[r2SCAN] Bi₂MoO₆ (space group Pbca): mean electron effective mass = 0.40 m_e
[r2SCAN] Sc₂CrAl₃ (space group P6₃/mmc): bulk modulus = 94 GPa
[r2SCAN] Ti3Fe5B2 (space group P4/mbm): mean Bader basin volume (Ti) = 9.3 Å³, mean Bader basin volume (Fe) = 12.8 Å³, mean Bader basin volume (B) = 8.6 Å³
[r2SCAN] Ni₂Rh₄IrPt₂ (space group C2/m): plasma frequency = 4.81 eV, rms Fermi velocity = 3.28 ×10⁵ m/s, resistivity times mean free path = 7.89 ×10⁻¹⁶ Ω m², lowest plasma frequency = 4.41 eV, highest plasma frequency = 5.11 eV, resistivity times mean free path along best axis = 7.34 ×10⁻¹⁶ Ω m²
[r2SCAN+rVV10] CsNaBi (space group P-1): electrons per atom (filled shells, Cs 5p) = 6.0, band centre from the valence band top (filled shells, Cs 5p) = -10.04 eV, electrons per atom (filled shells, Bi 6s) = 1.8, band centre from the valence band top (filled shells, Bi 6s) = -9.89 eV, electrons per atom (filled shells, Bi 6p) = 4.3, band centre from the valence band top (filled shells, Bi 6p) = -1.20 eV
[r2SCAN] yttrium chromate(VI) (space group P-1): distance to the next valence band = 0.04 eV
[r2SCAN] Pd7AgGe2 (space group I4/mmm): unscreened plasma energy of free electrons = 4.61 eV, least unscreened plasma energy over polarisations = 4.44 eV, plasmonic quality −ε1/ε2 at 633 nm = 0.50, sunlight absorbed by an opaque piece = 37 %, daylight through a 10 nm film = 30 %, width of hyperbolic range = 0.00 eV
[r2SCAN+U] SnV(PO₄)₂ (space group P2₁/m): net magnetic moment = 0.00 μB/atom